Calculated properties

the aqueous cleavage of the In-N bond of InCl2(H2O)-NHIn(OH)2(H2O) (a cluster model of InN) by water (3 further explicit waters, in pure water, hydrolysis) was studied in r²SCAN-D4/SMD//B3LYP-D4 (remark: this method missed its lab check; includes the metal's uptake of water; the metal may hold too few waters; forms with a further bridge, which can be much lower, were left out), where its G(reactant complex) − G(separated reactants) at 25 °C equals -42.7 kJ mol⁻¹, its Gibbs energy of the transition state relative to the separated reactants (In-N breaks and 2 H transfers, 25 °C) equals 16.8 kJ/mol and its G(product complex) − G(separated reactants) at 25 °C equals -65.4 kJ mol⁻¹. Within LC-ωPBE-D3(BJ)/SMD//B3LYP-D4, the reaction of H3O⁺(aq) with the AlN model cluster AlCl2(H2O)-NHAl(OH)2(H2O) that hydrolyzes the Al–N bond (3 further explicit waters, etchant at 1 mol/L, hydrolysis) (remark: this method missed its lab check; includes the metal's uptake of water; the metal may hold too few waters; forms with a further bridge, which can be much lower, were left out) is found to have a G(reactant complex) − G(separated reactants) at 25 °C of -15.8 kJ mol⁻¹, a ΔG_TS relative to the free reactants for Al–N bond scission at 25 °C of 33.0 kJ mol⁻¹ and a G(product complex) − G(separated reactants) at 25 °C of -79.5 kJ mol⁻¹. Within PBE0-D3(BJ)/SMD//B3LYP-D4, the H3O⁺-assisted cleavage of the Si-Si bond in the silicon model cluster Si(SiH3)2F-SiH3 by HF in water (3 further explicit waters, etchant at 1 mol/L, its parts already together, associative path) (remark: this method missed its lab check) is found to have a G(reactant complex) − G(separated reactants) at 25 °C of 30.6 kJ mol⁻¹, a Gibbs free energy of the intermediate (adduct) relative to the separated reactants at 25 °C of 65.3 kJ mol⁻¹, a G_rel of TS2 (Si–Si scission + 3 H transfers, 25 °C, zero at isolated reactants) of 137.1 kJ mol⁻¹ and a G(product complex) − G(separated reactants) at 25 °C of -47.0 kJ mol⁻¹. the aqueous-phase reaction of F⁻ with SiH(SiH3)2-SiH3 (Si cluster model) that breaks the Si-Si bond (1 further explicit water, etchant at 1 mol/L, associative path) was studied in PBE0-D3(BJ)/SMD//B3LYP-D4 (remark: this method missed its lab check; with so few waters the separated reactants lie too high, so the etchant seems too reactive), where its G(reactant complex) − G(separated reactants) at 25 °C equals 26.4 kJ mol⁻¹, its G_rel of the 1st intermediate (adduct, T = 25 °C, referenced to separated reactants) equals 19.1 kJ mol⁻¹, its relative Gibbs energy of TS2 (Si-Si cleavage, 25 °C, separated reactants = 0) equals 84.7 kJ mol⁻¹, its relative Gibbs energy ΔG of INT2 (bond cleaved, incoming group bound to the central atom, 25 °C, separated reactants as zero) equals 69.0 kJ mol⁻¹, its TS3 free energy relative to the reactants at infinite separation (Si-O bond-forming step with H transfer, T = 25 °C) equals 81.4 kJ mol⁻¹ and its G(product complex) − G(separated reactants) at 25 °C equals -18.1 kJ mol⁻¹.